When MgYNi4 in F-43m (+2% strain applied along the [110] axis) is calculated with MN12-L, the density of states within about 0.2 eV of the Fermi level is 0.623 states/eV per atom.
We ran DFT (LDA) on SnGe in Amm2 (-1.5% strain applied along the [100] axis) and found that its density of states within about 0.2 eV of the Fermi level is 0.378 states/eV per atom and its uniaxial stress, positive in tension is -1.545 GPa.